We ran r2SCAN meta-GGA on an ordered alloy with Sb on 1 of 8 N sites in AlN [P63mc] (wurtzite structure, neutral Al8N7Sb cell of symmetry P3m1, in tension along [0001], other stresses relaxed) and found that its σ_true (tension, ε = 10%) is 22.2 GPa.